Q: What does DFT-PBEsol give for the band of the O-H stretch of OH bonded to Si (one mode per cell) at the reacting site before the step B-O-H* + Hf(NMe2)4 → B-O-Hf(NMe2)3* + HNMe2 (earlier: BCl3 binds at O-H and loses Cl as HCl, then H2O replaces the grafted group's Cl with OH, releasing HCl (twice)) on α-cristobalite SiO2(101) surface with 4.9 single silanol groups per nm² (slab model with a cell area of 1.6 nm²) (remark: such values missed their lab check in r2SCAN+rVV10)?
A: The harmonic vibrational frequency is 3655 cm⁻¹.

Task: estimate the DFT-r2SCAN result for a pair made of substitutional carbon on the oxygen site and substitutional gallium on the zirconium site in monoclinic ZrO2 (charge +3, at a 3-fold site of O, C1 symmetry, local vibrational mode: the 2nd highest of 3) (remark: its lab check passed, but had no case like this).
Answer: harmonic frequency 1434 cm⁻¹ and harmonic frequency with ¹³C substituted for ¹²C at the defect C atom 1403 cm⁻¹

Task: estimate the DFT-PBEsol result for the band of the bend of NH bonded to two Si (mixed with the bend of CH bonded to two C and Ru; 2 modes per cell) at the reacting site after the step N-H* + Ru(EtCp)(dmpd) → N-Ru(EtCp)* + Hdmpd (dmpd = 2,4-dimethylpentadienyl) on (0001) face of beta-Si3N4 carrying 6.0 NH2 sites and 6.0 NH sites per nm² (slab model with a cell area of 1.5 nm²) (remark: such values missed their lab check in r2SCAN+rVV10; the product may have lower forms).
Answer: intensity-weighted band center in the harmonic approximation 1174 cm⁻¹

Task: estimate the DFT-r2SCAN result for a pair made of substitutional nitrogen on the arsenic site and substitutional silicon on the arsenic site in zincblende GaAs (#216) (charge -1, Cs symmetry, local vibrational mode: the 5th highest of 6, mainly a stretch of Ga-Si).
Answer: harmonic frequency 376 cm⁻¹ and harmonic frequency with the defect's ²⁸Si replaced by ³⁰Si 367 cm⁻¹

Q: What does DFT-PBEsol give for the band of the bend of CH bonded to two C and Pt (mixed with the C-C stretch of CH bonded to two C and Pt; the highest in wavenumber of 7 such; one mode per cell) at the reacting site after the step Pt(MeCp)Me3 → Pt(MeCp)Me2* + Me* on Ru(0001) with a (2×2) O adlayer at quarter-monolayer coverage in hcp hollows (slab model with a cell area of 1.0 nm²) (remark: such values missed their lab check in r2SCAN+rVV10; the product may have lower forms)?
A: The harmonic vibrational frequency is 1369 cm⁻¹.

Q: What does PBEsol at r2SCAN's lattice give for a pair made of substitutional boron on the gallium site and substitutional manganese on the gallium site in wurtzite GaN (#186) (charge +1, C1 symmetry, local vibrational mode: the 2nd highest of 10) (remark: may lie within the host's longitudinal optical band)?
A: The harmonic frequency is 742 cm⁻¹.

Task: estimate the r2SCAN+rVV10 result for the band of the rock of CH3 bonded to C (mixed with the O-C stretch of CH2 bonded to C and O; C-C stretch of CH3 bonded to C; the 2nd highest in wavenumber of 3 such; 3 modes per cell) at the reacting site after the step O-H* + Si(OEt)4 → O-Si(OEt)3* + EtOH on amorphous InGaZnO4 with 6.9 OH/nm² (slab model with a cell area of 1.2 nm²) (remark: such values missed their lab check in r2SCAN+rVV10; one small patch, and a learned potential made the glass; the product may have lower forms).
Answer: intensity-weighted band center in the harmonic approximation 1119 cm⁻¹ and harmonic frequency ω of the deuterated analog (D for H) 970 cm⁻¹

Q: What does DFT-PBEsol give for the band of the bend of OH bonded to two Ir (2 modes per cell) at the reacting site after the step H2O → OH* + H* (H2O dissociates at a bond to H) on bare Ir(111) surface (slab model with a cell area of 1.0 nm²) (remark: such values missed their lab check in r2SCAN+rVV10; the product may have lower forms)?
A: The intensity-weighted band center in the harmonic approximation is 756 cm⁻¹.

Q: What does r2SCAN+rVV10 give for the band of the Si-Si stretch of SiH3 bonded to Si (mixed with the motion of the slab's own bonds; one mode per cell) at the reacting site after the step Si2H6(g) → Si2H5* + H* (at the two atoms of one dimer (bare Si and bare Si)) on clean 2×1-reconstructed Si0.5Ge0.5(001) surface (slab model with a cell area of 2.5 nm²) (remark: the product may have lower forms)?
A: The harmonic vibrational frequency is 414 cm⁻¹ and the harmonic frequency ω of the deuterated analog (D for H) is 391 cm⁻¹.

Task: estimate the rev-vdW-DF2 result for the band of the rock of CH3 bonded to N (the 2nd highest in wavenumber of 3 such; one mode per cell) at the reacting site after the step SiMe3(NMe2) → SiMe3* + NMe2* on bare Rh(111) (1.0 nm² cell) (remark: such values missed their lab check in r2SCAN+rVV10; the product may have lower forms).
Answer: harmonic vibrational frequency 1080 cm⁻¹

Task: estimate the DFT-r2SCAN result for a pair made of substitutional boron on the silicon site and substitutional magnesium on the silicon site in 4H-SiC (#186) (4H polytype, charge 0, C1 symmetry, local vibrational mode: the highest of 3, mostly of atoms other than the defect's B, in a phonon gap) (remark: its lab check passed, but had no case like this; the ground state's spin is unsure).
Answer: harmonic frequency 702 cm⁻¹ and harmonic LVM frequency for ¹⁰B instead of ¹¹B at the defect B site 705 cm⁻¹

Q: What does rev-vdW-DF2 give for the band of the bend of OH bonded to Hf and two La (the highest in wavenumber of 3 such; one mode per cell) at the reacting site after the step O-H* + HfCl4 → O-HfCl3* + HCl on hydroxylated hexagonal La2O3(0001) with 10.0 × 10¹⁴ OH per cm² (slab model with a cell area of 1.2 nm²) (remark: such values missed their lab check in r2SCAN+rVV10; one of several forms of this termination; the product may have lower forms)?
A: The harmonic vibrational frequency is 827 cm⁻¹.

Task: estimate the DFT-PBEsol result for the band of the C-C stretch of C bonded to three C and Mo (mixed with the bend of CH bonded to two C and three Mo; one mode per cell) at the reacting site after the step Pt(MeCp)Me3 → Pt(MeCp)Me2* + Me* on bare Mo(110) surface (slab model with a cell area of 1.1 nm²) (remark: such values missed their lab check in r2SCAN+rVV10; other bonds also changed, which the equation doesn't show; the product may have lower forms).
Answer: harmonic vibrational frequency 812 cm⁻¹

Q: What does RPBE at r2SCAN's lattice give for a pair made of substitutional titanium on the indium site and the oxygen self-interstitial in bixbyite In2O3 (#206) (charge +2, C1 symmetry, local vibrational mode: the only one found about its light atoms, mainly a stretch of O-O) (remark: its lab check passed, but had no case like this; further local modes may be missing)?
A: The harmonic frequency is 986 cm⁻¹.

Q: What does DFT-r2SCAN give for C on S's site in 2H-MoS2 (P63/mmc) (2H polytype, at the measured lattice, charge -1, C3v symmetry, local vibrational mode: the 2nd highest of 2, mainly a stretch of Mo-C, degenerate)?
A: The harmonic frequency is 587 cm⁻¹ and the harmonic frequency with ¹³C substituted for ¹²C at the defect C atom is 566 cm⁻¹.

Task: estimate the HSE06 at r2SCAN's lattice result for a pair made of a calcium vacancy and the hydrogen interstitial in calcium fluoride CaF2 (#225) (charge -1, C2v symmetry, local vibrational mode: the highest of 4, a bend or wag of H across its bonds to F and F).
Answer: harmonic wavenumber for a supercell of 72 lattice sites with single-k-point sampling 1443 cm⁻¹

Q: What does HSE06 at r2SCAN's lattice give for Be on Ga's site next to a vacancy of As in CuAu-I ordered InGaAs2 (P-4m2) (In and Ga in alternate (001) planes (the real alloy is mostly random), charge 0, Cs symmetry, local vibrational mode: the highest of 3, mainly a stretch of As-Be)?
A: The harmonic wavenumber for a supercell of 64 lattice sites with single-k-point sampling is 541 cm⁻¹.

Task: estimate the DFT-r2SCAN result for a pair made of substitutional oxygen on the selenium site and the hydrogen interstitial in 2H-WSe2 (#194) (2H polytype, at the measured lattice, charge 0, C3v symmetry, local vibrational mode: the 4th highest of 4, 2-fold degenerate) (remark: a nearby empty level may soften the modes too much).
Answer: harmonic frequency 354 cm⁻¹, ω_harm (defect H → D) 326 cm⁻¹ and harmonic LVM frequency with the defect's ¹⁶O replaced by ¹⁸O 338 cm⁻¹

Q: What does rev-vdW-DF2 give for the band of the antisymmetric N-C stretch of CH3 bonded to N (mixed with the rock of CH3 bonded to N; the higher in wavenumber of 2 such; 4 modes per cell) at the reacting site after the step Hf(NMe2)4 → Hf(NMe2)3* + NMe2* on bare Al(111) (1.1 nm² cell) (remark: such values missed their lab check in r2SCAN+rVV10; the product may have lower forms)?
A: The intensity-weighted band center in the harmonic approximation is 1132 cm⁻¹.

Task: estimate the r2SCAN+rVV10 result for the band of the Si-O stretch of O bonded to Hf and Si (one mode per cell) at the reacting site after the step O-H* + Si(nPr)Cl3 → O-Si(nPr)Cl2* + HCl on (-111) facet of monoclinic HfO2 hydroxylated to 2.3 terminal and 2.3 bridging OH sites per nm² (slab model with a cell area of 1.3 nm²) (remark: such values missed their lab check in r2SCAN+rVV10; the product may have lower forms).
Answer: harmonic vibrational frequency 885 cm⁻¹ and harmonic frequency ω of the deuterated analog (D for H) 878 cm⁻¹

Task: estimate the r2SCAN+rVV10 result for the band of the Ge-H stretch of GeH bonded to three Ge (one mode per cell) at the reacting site after the step S-H* + MoO2Cl2 → S-MoO2Cl* + HCl on Ge(100)-(2×1), with one SH and one H on each dimer, and every SH on the same side of the row (1.3 nm² cell) (remark: the product may have lower forms).
Answer: harmonic vibrational frequency 2079 cm⁻¹, anharmonic vibrational frequency in the Morse approximation 1998 cm⁻¹ and harmonic frequency ω of the deuterated analog (D for H) 1480 cm⁻¹

Task: estimate the PBEsol at r2SCAN's lattice result for a pair made of substitutional nitrogen on the oxygen site and substitutional silicon on the hafnium site in hafnium zirconium oxide HfZrO4 (#7) (polar orthorhombic phase, Hf and Zr in alternate (001) planes, charge +2, at a 4-fold site of O, C1 symmetry, local vibrational mode: the 3rd highest of 4, mainly a stretch of O-Si) (remark: its lab check passed, but had no case like this).
Answer: harmonic frequency 819 cm⁻¹

Q: What does r2SCAN+rVV10 give for a gain peak (mostly the rock of CH3 bonded to N) in the infrared difference spectrum (after less before, reacting groups only, field normal to the surface, 20 cm-1 line width) of the step N-H* + Hf(NEtMe)4 → N-Hf(NEtMe)3* + HNEtMe on NH2/H-terminated Si(100)-(2×1) (one of each per dimer, all NH2 on the same side of the dimer row) (slab model with a cell area of 1.2 nm²) (remark: the product may have lower forms)?
A: The harmonic vibrational frequency is 1225 cm⁻¹.

Q: What does r2SCAN+rVV10 give for the band of the umbrella of CH3 bonded to C (one mode per cell) at the reacting site after the step O-H* + Si(nPr)Cl3 → O-Si(nPr)Cl2* + HCl on α-Al2O3(0001) (hydroxylated, bridging OH: 15.3 nm⁻²) (slab model with a cell area of 1.4 nm²) (remark: such values missed their lab check in r2SCAN+rVV10; the product may have lower forms)?
A: The harmonic vibrational frequency is 1392 cm⁻¹.

Task: estimate the rev-vdW-DF2 result for the band of the antisymmetric C-H stretch of CH3 bonded to N (the lower in wavenumber of 2 such; 6 modes per cell) at the reacting site after the step C-H* + Hf(NMe2)4 → C-Hf(NMe2)3* + HNMe2 on diamond (111) face with all top-layer carbon atoms singly terminated by hydrogen (slab model with a cell area of 0.9 nm²) (remark: the product may have lower forms).
Answer: intensity-weighted band center in the harmonic approximation 2880 cm⁻¹

Task: estimate the r2SCAN+rVV10 result for the band of the antisymmetric Ru-C stretch of CH bonded to two C and Ru (2 modes per cell) at the reacting site after the step RuCp2 → Ru(C5H5)* + C5H5* on bare Cu(111) (0.9 nm² cell) (remark: such values missed their lab check in r2SCAN+rVV10; the product may have lower forms).
Answer: intensity-weighted band center in the harmonic approximation 395 cm⁻¹ and harmonic frequency ω of the deuterated analog (D for H) 373 cm⁻¹